Computed values

Crystal & Symmetry & Case & Theory & Remark & Result \\
\hline
Zr5W & C2/m & - & PET-MAD-S 1.6 (machine-learned potential) & without LO-TO splitting & maximum zone-center phonon frequency (no LO-TO splitting) 198 cm-1 \\
MgTeO4 & I-4 & on the lattice of MgSeO4 & HSE06+BSE & - & Eb (lowest direct exciton) 2.694 eV; spectral position of the lowest-energy bright exciton 3.304 eV \\
CsRb₂CeCl₆ & R3, no. 146 & - & DFT-PBEsol & - & magnetization M 0.10 Bohr magnetons per atom \\
Pb5S2Se2Te & R3m & +2% uniaxial strain along [0001] & DFT-HSE06 & - & frequency of the lowest Γ-point optical mode (negative values denote imaginary frequencies) 21.94 cm-1 \\
ordered Hg₀.₂₅Cd₀.₇₅O & Pmmm, no. 47 & +3% uniaxial strain along [010], other dimensions held & DFT-HSE06 & - & calculated electronic band gap 0.00 eV \\
LuAgOS & Cmme, no. 67 & - & r2SCAN+D3(BJ) & - & average electron effective mass 0.88 m₀ \\
CoPdSn₂ & P3̄m1, no. 164 & - & DFT-PBEsol & - & density of states N(E) averaged over approximately EF ± 0.2 eV 0.569 states/eV per atom; mean Fermi speed 6.072 10⁵ m/s; G_VRH 47.10 GPa; VRH-averaged elastic modulus E 126.2 GPa; single-crystal elastic constant C11 167.7 GPa; single-crystal elastic constant C12 117.8 GPa \\
Sn3S5Se & P31m & - & r2SCAN+D3(BJ) & - & directional harmonic mean hole mass ⟨1/mh*⟩⁻¹ 1.371 m₀ \\